Computed values

Within harmonic transition-state theory on r2SCAN+rVV10//rev-vdW-DF2, acac ligand loss from adsorbed Ru(acac)(CO)2 to give Ru(CO)2* and acac* on Ru(10-15) (acac: acetylacetonate) (remark: the same calculation in rev-vdW-DF2 missed its lab check on barriers; the barrier may be far too high, as the path may not begin at the reactant's lowest pose; DFT didn't follow the whole path) is found to have a decadic logarithm of the forward rate coefficient in s⁻¹ at 200 °C of 3.7, a decadic logarithm of the forward rate coefficient in s⁻¹ at 300 °C of 5.4, a decadic logarithm of the forward rate coefficient in s⁻¹ at 400 °C of 6.6 and a common logarithm of the rate constant of the back reaction in s⁻¹ per site, at 300 °C and unit coverages of 1.0. An O atom (bonded to 2 Al at 1.73 to 1.77 Å and 1 In at 2.35 Å; 1.3 Å into the amorphous Al2O3 from the interface) in a stack of Al2O3 on In-terminated InAs(001) was studied in HSE (remark: one small model of the interface), where its IAO atomic charge of oxygen in the electronic ground state equals -0.90 e. Within ωB97M-V//ωB97X-D3(BJ), the gas-phase dissociative ionization e⁻ + OsMe → Os + CH3⁺ + 2 e⁻ (remark: not checked against measurements) is found to have a thermochemical threshold E_th(0 K) of 12.16 eV. A surface Hf atom (bonded to 3 O and 4 F; 2.7 Å below the surface's top heavy atom) of am-HfO2 with a surface F concentration of 6.7 at./nm² was studied in HSE06 ΔSCF on r2SCAN+rVV10 geometries (remark: its lab check passed, but had no case like this; one small patch, and a learned potential made the glass; the surface is metastable, as it has a lower form; its calibration, in a metal, may not carry over; less sure for a transition metal in a compound), where its vacuum-referenced Hf 4f7/2 core-level binding energy calibrated against one experimental peak equals 22.92 eV. An O atom (bonded to 1 In, 1 Ga and 2 Zn; 3.08 Å from the defect) at an O vacancy holding two H (charge +2; as one H on metal and a hydroxyl; the missing O was bonded to 2 In, 1 Ga and 1 Zn; nearest metals Ga at 1.7 Å, Zn at 2.0 Å, In at 2.6 Å, In at 2.9 Å and Ga at 3.1 Å) in a-InGaZnO4 (low density, 5.53 g/cc) was studied in r²SCAN (remark: not checked against measurements; a learned potential made the glass; without the cell's charged background, about 0.2 eV higher per unit of positive charge; with the core hole its sign may differ), where its initial-state O 1s binding energy relative to the average for oxygen in the defect-free film equals 0.63 eV and its initial-state ΔBE(O 1s) vs. the same atom without the defect equals 0.09 eV. Within rev-vdW-DF2, Ti substituting for S in free-standing monolayer 2H-MoS2 is found to have a lowest-energy charge state for a mid-gap Fermi level of 0.00 e. the gas-phase protolysis TiF4 + CH3OH → Ti(CH3O)F3 + HF was studied in PW6B95-D3(BJ)//ωB97X-D3(BJ) (remark: the same calculation in ωB97M-V missed its lab check on transition metals' reaction enthalpies), where its enthalpy of reaction at 298 K equals 15.5 kJ/mol. the gas-phase insertion NbBr5 + SiF2 → Nb(SiBrF2)Br4 was studied in ωB97X-D3(BJ), where its change in entropy from reactants to products at 298 K and 1 bar equals -171.0 J/(mol K) and its zero-point energy difference (products minus reactants) equals 7.9 kJ/mol. Within GGA-PBEsol, antipolar Pbca-ZrO2 with 6.25% of the host cations replaced by lutetium and 6.25% by niobium (zero pressure, one Zr28Lu2Nb2O64 SQS) (remark: not checked against measurements) is found to have a min(a_pc, b_pc, c_pc) of 5.021 Å, a median of the three pseudocubic lattice parameters of 5.073 Å and a largest of the three pseudocubic cell lengths of 5.246 Å. Within rev-vdW-DF2, Al(Me-amd)(CH3)2 adsorbed on Al/Ni-terminated NiAl(110) (Me-amd: N,N'-dimethylacetamidinate) is found to have a shortest Al-Ni distance (adsorbate Al, surface Ni) of 2.57 Å, a nearest-neighbour distance from adsorbate Al to surface Al of 2.90 Å, a shortest N-Al distance (adsorbate N, surface Al) of 2.01 Å, an Al–C bond distance in the adsorbate of 2.00 Å, a max. C-N bond length (adsorbate) of 1.48 Å and a length of the C–C bond in the adsorbed state of 1.50 Å. Within HISS, Rh_i in c-elemental silicon (total magnetic moment 2 μB for q = +1 and 1 μB for q = 0) (remark: this method missed its lab check) is found to have a trap level E_t − E_v (+/0) of 0.36 eV and a trap depth E_c − E_t (+/0) of 1.06 eV. an O vacancy near the interface of amorphous Al2O3 on amorphous SiO2 (0.5 Å into the amorphous SiO2 from interface 1, total charge +1, reaction: H in the O vacancy → the vacancy + H on a nearby anion) was studied in HSE06 + transition-state theory with a kT/h prefactor (remark: one path at one site in one model; more than one step, with one saddle converged; not checked against measurements), where its log10 of the ZPE-corrected forward rate constant in s⁻¹ at 125 °C equals -9.2 and its log10 of the ZPE-corrected forward rate constant in s⁻¹ at 400 °C equals 0.1. Within r2SCAN+rVV10, Ruddlesden-Popper Sr2TiO4 with 1 La for Sr and 1 Sc for Ti in 4 formula units (lowest arrangement found, stress-free, space group P1, the ideal Ruddlesden-Popper cell's axes a ≤ b) (remark: not checked against measurements; includes local shifts around the defects) is found to have an average polar displacement of Ti along a of 0.001 Å, a mean Ti polar displacement along the b axis of 0.013 Å and a mean Ti polar displacement along the c axis of 0.024 Å. Within DD-PBE0 on r2SCAN geometries, Ga interstitial in a-SiBCN with 8% H (+3 charge state, Fermi level at the middle of the gap, averaged over supercells using the most stable site in each) (remark: not checked against measurements; the glass is a bond-switching model; the guest binds to a flaw of the glass in some cells; the glass settled further in some cells) is found to have a solution energy relative to a free Ga atom of -0.59 eV. Within LAK, PdSc [Pm-3m] (at the r2SCAN equilibrium geometry) is found to have a ballistic conductance per unit area across the (001) plane of 0.841 ×10¹⁵ S/m², a ballistic conductance per unit area across the (110) plane of 0.962 ×10¹⁵ S/m² and a ballistic conductance per unit area across the (111) plane of 1.02 ×10¹⁵ S/m². Within a collision-limit estimate on PBE0-D3(BJ), the gas-phase reaction NbCl4(NH2) → NbCl4 + NH2 (remark: not checked against measurements) is found to have a log10 k_∞ (s⁻¹), upper bound, 200 °C of -11.2, a log10 k_∞ (s⁻¹), upper bound, 300 °C of -6.1 and a log10 k_∞ (s⁻¹), upper bound, 400 °C of -2.5. Within r2SCAN+rVV10, the reaction Zn(CH3)* + F* + Al(CH3)3(g) → Zn(CH3)2* + AlF(CH3)2(g) at a top Zn atom (originally bonded to 4 F and 1 O) on fluorinated wz-ZnO(10-10), 11.9 F nm⁻² (cell area 1.34 nm²) (remark: not checked against measurements; a state may be metastable; the surface is metastable, as it has a lower form) is found to have an energy change on ligand uptake of -0.22 eV. CoF5(OH)³⁻ (aq) (six-coordinate octahedral, quintet spin state) was studied in ωB97M-V/SMD//B3LYP-D4 with no outer waters (remark: a species may have a lower form), where its IAO net charge q(Co) equals 1.91 e, its average IAO charge per F ligand equals -0.84 e, its IAO charge on the hydroxide ligand equals -0.71 e, its q_IAO(most positive H) equals 0.368 e and its atomic spin population of cobalt equals 3.31. the reaction of adsorbed Si3H8 with adsorbed Cl to form adsorbed SiH3SiH2SiH2 and adsorbed HCl on the Si-terminated (110) facet of Mo3Si was studied in r2SCAN+rVV10//rev-vdW-DF2 (remark: not checked against measurements; an adsorbate has partly split), where its energy change of the surface reaction, each species adsorbed on its own equals 0.76 eV. Within HSE06 on r2SCAN+rVV10 geometries, Y substituting for Al at the 180° domain wall on (10-10) in wurtzite AlN (inversion domain boundary of zigzag IDB* type, charge state 0, wall area per defect 185 Å²) (remark: not checked against measurements) is found to have a defect binding energy at the domain wall, where positive values favour binding of 0.096 eV and an absolute energy difference between the two domains of 0.000 eV. Within PBE0-D3(BJ)//ωB97X-D3(BJ), the gas-phase dissociative electron attachment e⁻ + Mn(OAc) → Mn + OAc⁻ (remark: not checked against measurements) is found to have a thermochemical threshold E_th(0 K) of 0.75 eV. Within r2SCAN-D4//ωB97X-D3(BJ), the gas-phase EI fragmentation pathway Zr(SH)3 + e⁻ → [Zr(SH)2]⁺ + SH + 2e⁻ (remark: not checked against measurements) is found to have a thermochemical threshold E_th(0 K) of 10.74 eV. Cu [Fm-3m] (in shear on (001) along [100], other stresses relaxed) was studied in GGA-PBEsol (remark: the same calculation in r2SCAN missed its lab check), where its ideal shear strength (first maximum of the true stress) equals 7.12 GPa. Within LAK, LaRh3Ga2 [P6/mmm] (r2SCAN structure) is found to have a ballistic conductance per unit area across the (0001) plane of 1.03 ×10¹⁵ S/m², a ballistic conductance per unit area across the (10-10) plane of 0.383 ×10¹⁵ S/m², a ballistic conductance per unit area across the (11-20) plane of 0.379 ×10¹⁵ S/m² and a ballistic conductance per unit area across the (10-11) plane of 0.895 ×10¹⁵ S/m².